DFT results

low-density non-crystalline InGaZnO4 (mass density 5.53 g/cm³), In atom (neighbours O at 2.03, 2.04, 2.06 and 2.09 Å; nearest metal Ga at 3.37 Å; 2.83 Å from the defect) at an O vacancy (charge +1; the missing O was bonded to 3 In and 1 Zn; nearest metals In at 1.9 Å, Zn at 2.2 Å, In at 2.5 Å, In at 2.8 Å and In at 2.9 Å) by LAK on r2SCAN geometries (remark: a learned potential made the glass; this form is never the stable one in HSE06) => net s spin on the atom (in its PAW sphere) 0.006 electrons, net p spin on the atom (in its PAW sphere) 0.002 electrons, net d spin on the atom (in its PAW sphere) 0.001 electrons
amorphous In-Ga-Zn oxide (In:Ga:Zn = 1:1:2), In atom (neighbours O at 2.07, 2.10, 2.13, 2.14 and 2.36 Å; nearest metal Ga at 3.13 Å; 4.28 Å from the defect) at an O vacancy (charge +1; the missing O was bonded to 1 In, 1 Ga and 2 Zn; nearest metals Zn at 1.8 Å, In at 2.0 Å, Zn at 2.3 Å, Ga at 2.5 Å and Zn at 3.2 Å) by HSE06 on r2SCAN geometries (remark: a learned potential made the glass; it may ionize in a larger cell; this form is never the stable one in HSE06) => net s spin on the atom (in its PAW sphere) 0.003 electrons, net p spin on the atom (in its PAW sphere) 0.000 electrons, net d spin on the atom (in its PAW sphere) 0.000 electrons
amorphous Ga-Zn oxide (Ga:Zn = 5:1), Ga atom (neighbours O at 1.82, 1.85, 1.92, 1.98 and 2.20 Å; nearest metal Ga at 2.73 Å; 3.27 Å from the defect) at an O vacancy holding one H (charge 0; as H on metal; the missing O was bonded to 2 Ga and 2 Zn; nearest metals Zn at 1.8 Å, Ga at 1.9 Å, Zn at 2.2 Å, Ga at 2.3 Å and Ga at 3.2 Å) by r²SCAN (remark: a learned potential made the glass; this form is never the stable one in HSE06) => net s spin on the atom (in its PAW sphere) -0.002 electrons, net p spin on the atom (in its PAW sphere) -0.003 electrons, net d spin on the atom (in its PAW sphere) 0.000 electrons
amorphous In-Ga oxide (In:Ga = 1:2), In atom (neighbours O at 2.12, 2.14, 2.15 and 2.31 Å; nearest metal Ga at 3.00 Å; 2.0 Å from the defect) with the most spin in its sphere at an O vacancy (charge +1; the missing O was bonded to 1 In and 3 Ga; nearest metals In at 2.0 Å, Ga at 2.1 Å, Ga at 2.2 Å, Ga at 2.4 Å and Ga at 3.1 Å) by LAK on r2SCAN geometries (remark: a learned potential made the glass; this form is never the stable one in HSE06) => net s spin on the atom (in its PAW sphere) 0.163 electrons, net p spin on the atom (in its PAW sphere) 0.068 electrons, net d spin on the atom (in its PAW sphere) 0.002 electrons
a-Ga-Zn-O (cation ratio Ga:Zn = 1:5), Ga atom (neighbours O at 1.84, 1.84 and 1.85 Å; H at 1.73 Å; nearest metal Zn at 2.78 Å; 1.73 Å from the defect) at an O vacancy holding one H (charge 0; as H on metal; the missing O was bonded to 2 Ga and 1 Zn; nearest metals Ga at 1.9 Å, Ga at 2.0 Å, Ga at 2.5 Å, Zn at 2.5 Å and Zn at 3.1 Å) by HSE06 on r2SCAN geometries (remark: a learned potential made the glass; this form is never the stable one in HSE06) => net s spin on the atom (in its PAW sphere) 0.002 electrons, net p spin on the atom (in its PAW sphere) 0.004 electrons, net d spin on the atom (in its PAW sphere) 0.000 electrons
a-Ga-Zn-O (cation ratio Ga:Zn = 1:2), O atom (neighbours Zn at 1.91 Å (which has 3 O), Zn at 1.93 Å (4 O), Zn at 1.98 Å (4 O), Zn at 2.02 Å (4 O); 3.24 Å from the defect) at an O vacancy (charge +1; the missing O was bonded to 4 Zn; nearest metals Zn at 1.8 Å, Zn at 2.0 Å, Zn at 2.1 Å, Ga at 2.9 Å and Zn at 3.0 Å) by r²SCAN (remark: a learned potential made the glass; this form is never the stable one in HSE06) => net s spin on the atom (in its PAW sphere) 0.002 electrons, net p spin on the atom (in its PAW sphere) 0.038 electrons
amorphous In-Ga-Zn oxide (In:Ga:Zn = 1:1:4), Zn atom (neighbours O at 1.98, 2.08, 2.09 and 2.16 Å; nearest metal Zn at 2.75 Å; 1.79 Å from the defect) at an O vacancy (charge +1; the missing O was bonded to 2 Ga and 1 Zn; nearest metals Ga at 1.6 Å, Zn at 1.8 Å, Ga at 2.0 Å, Ga at 3.3 Å and Ga at 3.4 Å) by HSE06 on r2SCAN geometries (remark: a learned potential made the glass; it may ionize in a larger cell; this form is never the stable one in HSE06) => net s spin on the atom (in its PAW sphere) 0.023 electrons, net p spin on the atom (in its PAW sphere) 0.019 electrons, net d spin on the atom (in its PAW sphere) 0.015 electrons
amorphous 5:1:6 indium-gallium-zinc oxide, O atom (neighbours Zn at 2.02 Å (which has 4 O), Zn at 2.03 Å (4 O), In at 2.21 Å (6 O), In at 2.31 Å (5 O); 3.19 Å from the defect) at an O vacancy (charge +1; the missing O was bonded to 2 In and 2 Zn; nearest metals In at 2.0 Å, Zn at 2.0 Å, In at 2.5 Å, Zn at 2.7 Å and Zn at 3.1 Å) by r²SCAN (remark: a learned potential made the glass; it may ionize in a larger cell; this form is never the stable one in HSE06) => net s spin on the atom (in its PAW sphere) 0.006 electrons, net p spin on the atom (in its PAW sphere) 0.030 electrons
amorphous Ga2O3, Ga atom (neighbours O at 1.81, 1.87, 1.97 and 2.17 Å; nearest metal Ga at 2.98 Å; 1.86 Å from the defect) at an O vacancy (charge +1; the missing O was bonded to 3 Ga; nearest metals Ga at 1.7 Å, Ga at 1.9 Å, Ga at 2.5 Å, Ga at 3.0 Å and Ga at 3.5 Å) by LAK on r2SCAN geometries (remark: a learned potential made the glass; this form is never the stable one in HSE06) => net s spin on the atom (in its PAW sphere) 0.032 electrons, net p spin on the atom (in its PAW sphere) 0.057 electrons, net d spin on the atom (in its PAW sphere) 0.013 electrons
amorphous In-Ga-Zn oxide (In:Ga:Zn = 3:1:2), H atom (neighbours Zn at 1.68 Å (which has 3 O), Zn at 1.79 Å (4 O); nearest O at 2.58 and 2.59 Å) at interstitial H (charge 0; as H on metal; nearest metals Zn at 1.7 Å, Zn at 1.8 Å, Zn at 3.0 Å, In at 3.6 Å and In at 3.7 Å) by r²SCAN (remark: a learned potential made the glass; the structure isn't a minimum in HSE06; this form is never the stable one in HSE06) => net s spin on the atom (in its PAW sphere) 0.085 electrons
amorphous 2:1:1 indium-gallium-zinc oxide, H atom (neighbours Ga at 1.74 Å (which has 4 O), In at 1.89 Å (4 O); nearest O at 2.45 and 2.48 Å; H at 2.11 Å) at an O vacancy holding two H (charge +1; as two H on metals; the missing O was bonded to 1 In, 1 Ga and 2 Zn; nearest metals In at 1.8 Å, Zn at 2.2 Å, Zn at 2.2 Å, Ga at 2.3 Å and Zn at 3.5 Å) by LAK on r2SCAN geometries (remark: a learned potential made the glass; the structure isn't a minimum in HSE06; this form is never the stable one in HSE06) => net s spin on the atom (in its PAW sphere) 0.096 electrons
amorphous 1:2:1 indium-gallium-zinc oxide, O atom (neighbours Ga at 1.85 Å (which has 4 O), In at 2.12 Å (6 O), In at 2.13 Å (3 O); 3.08 Å from the defect) at an O vacancy (charge +1; the missing O was bonded to 1 In and 2 Ga; nearest metals In at 1.7 Å, Ga at 2.0 Å, Ga at 2.0 Å, Ga at 3.6 Å and Ga at 3.8 Å) by LAK on r2SCAN geometries (remark: a learned potential made the glass; this form is never the stable one in HSE06) => net s spin on the atom (in its PAW sphere) 0.004 electrons, net p spin on the atom (in its PAW sphere) 0.052 electrons
amorphous 2:3:1 indium-gallium-zinc oxide, O atom (neighbours Ga at 1.82 Å (which has 3 O), Ga at 2.10 Å (5 O), In at 2.30 Å (5 O), In at 2.35 Å (6 O); 3.01 Å from the defect) at an O vacancy (charge +1; the missing O was bonded to 1 In and 2 Ga; nearest metals Ga at 1.8 Å, In at 2.1 Å, Ga at 2.6 Å, Ga at 3.4 Å and Ga at 3.7 Å) by HSE06 on r2SCAN geometries (remark: a learned potential made the glass; this form is never the stable one in HSE06) => net s spin on the atom (in its PAW sphere) 0.005 electrons, net p spin on the atom (in its PAW sphere) 0.049 electrons
amorphous 10:1:1 indium-gallium-zinc oxide, O atom (neighbours In at 2.14 Å (which has 6 O), Zn at 2.15 Å (5 O), In at 2.17 Å (6 O), In at 2.18 Å (4 O); 2.97 Å from the defect) at an O vacancy holding one H (charge 0; as H on metal; the missing O was bonded to 4 In; nearest metals In at 1.9 Å, In at 2.3 Å, Zn at 2.6 Å, In at 2.8 Å and In at 2.9 Å) by HSE06 on r2SCAN geometries (remark: a learned potential made the glass; it may ionize in a larger cell; this form is never the stable one in HSE06) => net s spin on the atom (in its PAW sphere) 0.005 electrons, net p spin on the atom (in its PAW sphere) 0.059 electrons
amorphous In-Zn oxide (In:Zn = 1:2), O atom (neighbours Zn at 1.99 Å (which has 4 O), Zn at 1.99 Å (4 O), Zn at 1.99 Å (4 O), In at 2.28 Å (6 O); H at 2.17 Å; 2.17 Å from the defect) at interstitial H (charge 0; as H on metal; nearest metals Zn at 1.7 Å, In at 2.0 Å, Zn at 2.3 Å, In at 2.8 Å and In at 2.9 Å) by HSE06 on r2SCAN geometries (remark: a learned potential made the glass; the structure isn't a minimum in HSE06; this form is never the stable one in HSE06) => net s spin on the atom (in its PAW sphere) 0.006 electrons, net p spin on the atom (in its PAW sphere) 0.167 electrons
amorphous 1:4:1 indium-gallium-zinc oxide, Ga atom (neighbours O at 1.83, 1.88 and 1.95 Å; nearest metal Zn at 3.04 Å; 1.77 Å from the defect) with the most spin in its sphere at an O vacancy (charge +1; the missing O was bonded to 3 Ga; nearest metals Ga at 1.8 Å, Ga at 2.4 Å, Ga at 2.8 Å, Ga at 2.9 Å and Ga at 3.1 Å) by HSE06 on r2SCAN geometries (remark: a learned potential made the glass; this form is never the stable one in HSE06) => net s spin on the atom (in its PAW sphere) 0.161 electrons, net p spin on the atom (in its PAW sphere) 0.133 electrons, net d spin on the atom (in its PAW sphere) 0.003 electrons
amorphous 1:3:6 indium-gallium-zinc oxide, Zn atom (neighbours O at 1.88, 1.90, 1.96 and 2.11 Å; nearest metal Zn at 2.89 Å; 4.42 Å from the defect) at interstitial H (charge 0; as H on metal; nearest metals Zn at 1.7 Å, Zn at 1.7 Å, Zn at 2.8 Å, Zn at 3.0 Å and Zn at 3.1 Å) by HSE06 on r2SCAN geometries (remark: a learned potential made the glass; the structure isn't a minimum in HSE06; this form is never the stable one in HSE06) => net s spin on the atom (in its PAW sphere) -0.008 electrons, net p spin on the atom (in its PAW sphere) 0.008 electrons, net d spin on the atom (in its PAW sphere) 0.037 electrons
amorphous 4:1:1 indium-gallium-zinc oxide, O atom (neighbours Ga at 1.80 Å (which has 3 O), Zn at 1.95 Å (4 O), In at 2.19 Å (6 O); 1.92 Å from the defect) at an O vacancy holding one H (charge 0; as H on metal; the missing O was bonded to 2 In, 1 Ga and 1 Zn; nearest metals Zn at 2.0 Å, In at 2.3 Å, In at 2.3 Å, Ga at 2.3 Å and Ga at 3.3 Å) by r²SCAN (remark: a learned potential made the glass; it may ionize in a larger cell; this form is never the stable one in HSE06) => net s spin on the atom (in its PAW sphere) 0.005 electrons, net p spin on the atom (in its PAW sphere) 0.057 electrons
amorphous 2:1:2 indium-gallium-zinc oxide, In atom (neighbours O at 2.04, 2.08, 2.13, 2.16 and 2.18 Å; nearest metal Zn at 3.01 Å; 4.5 Å from the defect) at interstitial H (charge 0; as H on metal; nearest metals Zn at 1.7 Å, Ga at 3.0 Å, Zn at 3.4 Å, In at 3.4 Å and In at 3.5 Å) by HSE06 on r2SCAN geometries (remark: a learned potential made the glass; the structure isn't a minimum in HSE06; this form is never the stable one in HSE06) => net s spin on the atom (in its PAW sphere) -0.001 electrons, net p spin on the atom (in its PAW sphere) 0.000 electrons, net d spin on the atom (in its PAW sphere) 0.001 electrons
amorphous 5:1:3 indium-gallium-zinc oxide, In atom (neighbours O at 2.14, 2.14, 2.15 and 2.16 Å; nearest metal In at 3.15 Å; 1.99 Å from the defect) with the most spin in its sphere at an O vacancy (charge +1; the missing O was bonded to 4 In; nearest metals In at 2.0 Å, In at 2.3 Å, In at 2.4 Å, In at 2.6 Å and In at 3.7 Å) by r²SCAN (remark: a learned potential made the glass; it may ionize in a larger cell; this form is never the stable one in HSE06) => net s spin on the atom (in its PAW sphere) 0.110 electrons, net p spin on the atom (in its PAW sphere) 0.090 electrons, net d spin on the atom (in its PAW sphere) 0.003 electrons
amorphous 1:3:2 indium-gallium-zinc oxide, Ga atom (neighbours O at 1.81, 1.83, 1.87 and 1.90 Å; nearest metal Zn at 3.04 Å; 4.14 Å from the defect) at an O vacancy (charge +1; the missing O was bonded to 1 In, 1 Ga and 1 Zn; nearest metals Ga at 1.7 Å, Zn at 2.0 Å, In at 2.5 Å, Ga at 3.1 Å and In at 3.4 Å) by LAK on r2SCAN geometries (remark: a learned potential made the glass; this form is never the stable one in HSE06) => net s spin on the atom (in its PAW sphere) 0.003 electrons, net p spin on the atom (in its PAW sphere) 0.005 electrons, net d spin on the atom (in its PAW sphere) 0.002 electrons
amorphous Ga-Zn oxide (Ga:Zn = 2:1), O atom (neighbours Ga at 1.86 Å (which has 4 O), Ga at 1.86 Å (4 O), Ga at 1.99 Å (4 O); 2.73 Å from the defect) at an O vacancy (charge +1; the missing O was bonded to 2 Ga and 1 Zn; nearest metals Zn at 1.6 Å, Ga at 1.7 Å, Ga at 3.1 Å, Ga at 3.3 Å and Ga at 3.3 Å) by LAK on r2SCAN geometries (remark: a learned potential made the glass; this form is never the stable one in HSE06) => net s spin on the atom (in its PAW sphere) 0.012 electrons, net p spin on the atom (in its PAW sphere) 0.051 electrons
amorphous In2O3, In atom (neighbours O at 2.05, 2.10, 2.16 and 2.27 Å; nearest metal In at 3.13 Å; 2.23 Å from the defect) with the most spin in its sphere at an O vacancy (charge +1; the missing O was bonded to 4 In; nearest metals In at 1.9 Å, In at 2.2 Å, In at 2.3 Å, In at 2.6 Å and In at 3.6 Å) by r²SCAN (remark: a learned potential made the glass; it may ionize in a larger cell; this form is never the stable one in HSE06) => net s spin on the atom (in its PAW sphere) 0.068 electrons, net p spin on the atom (in its PAW sphere) 0.068 electrons, net d spin on the atom (in its PAW sphere) 0.004 electrons
a-In-Ga-O (cation ratio In:Ga = 2:1), In atom (neighbours O at 2.03, 2.11, 2.11, 2.21 and 2.23 Å; nearest metal Ga at 2.97 Å; 4.57 Å from the defect) at an O vacancy (charge +1; the missing O was bonded to 2 In and 2 Ga; nearest metals In at 1.8 Å, Ga at 2.0 Å, In at 2.3 Å, Ga at 2.8 Å and Ga at 3.4 Å) by HSE06 on r2SCAN geometries (remark: a learned potential made the glass; it may ionize in a larger cell; this form is never the stable one in HSE06) => net s spin on the atom (in its PAW sphere) 0.005 electrons, net p spin on the atom (in its PAW sphere) 0.002 electrons, net d spin on the atom (in its PAW sphere) 0.000 electrons
amorphous 3:1:1 indium-gallium-zinc oxide, In atom (neighbours O at 2.20, 2.22, 2.26, 2.28, 2.29, 2.30 and 2.50 Å; nearest metal In at 3.10 Å; 4.39 Å from the defect) at an O vacancy (charge +1; the missing O was bonded to 3 In; nearest metals In at 2.0 Å, In at 2.1 Å, In at 2.3 Å, In at 3.3 Å and Ga at 3.6 Å) by LAK on r2SCAN geometries (remark: a learned potential made the glass; it may ionize in a larger cell; this form is never the stable one in HSE06) => net s spin on the atom (in its PAW sphere) 0.005 electrons, net p spin on the atom (in its PAW sphere) 0.000 electrons, net d spin on the atom (in its PAW sphere) 0.000 electrons
amorphous Ga-Zn oxide (Ga:Zn = 1:1), Zn atom (neighbours O at 1.94, 2.00, 2.04 and 2.44 Å; nearest metal Ga at 2.65 Å; 2.19 Å from the defect) at an O vacancy (charge +1; the missing O was bonded to 1 Ga and 2 Zn; nearest metals Ga at 1.5 Å, Zn at 2.1 Å, Zn at 2.2 Å, Ga at 2.9 Å and Ga at 3.2 Å) by r²SCAN (remark: a learned potential made the glass; this form is never the stable one in HSE06) => net s spin on the atom (in its PAW sphere) 0.050 electrons, net p spin on the atom (in its PAW sphere) 0.043 electrons, net d spin on the atom (in its PAW sphere) 0.010 electrons
amorphous In-Ga-Zn oxide (In:Ga:Zn = 4:2:3), In atom (neighbours O at 2.12, 2.16, 2.19, 2.20, 2.30 and 2.60 Å; nearest metal In at 3.33 Å; 6.97 Å from the defect) at an O vacancy (charge +1; the missing O was bonded to 2 In and 2 Zn; nearest metals In at 2.0 Å, Zn at 2.2 Å, Zn at 2.6 Å, In at 3.2 Å and In at 3.5 Å) by HSE06 on r2SCAN geometries (remark: a learned potential made the glass; it may ionize in a larger cell; this form is never the stable one in HSE06) => net s spin on the atom (in its PAW sphere) 0.007 electrons, net p spin on the atom (in its PAW sphere) 0.001 electrons, net d spin on the atom (in its PAW sphere) 0.000 electrons
a-In-Ga-O (cation ratio In:Ga = 1:1), O atom (neighbours Ga at 1.98 Å (which has 5 O), In at 2.11 Å (5 O), In at 2.31 Å (5 O), In at 2.33 Å (4 O); 2.78 Å from the defect) at an O vacancy (charge +1; the missing O was bonded to 2 In and 1 Ga; nearest metals In at 2.0 Å, In at 3.0 Å, Ga at 3.1 Å, Ga at 3.2 Å and Ga at 3.3 Å) by LAK on r2SCAN geometries (remark: a learned potential made the glass; this form is never the stable one in HSE06) => net s spin on the atom (in its PAW sphere) 0.008 electrons, net p spin on the atom (in its PAW sphere) 0.057 electrons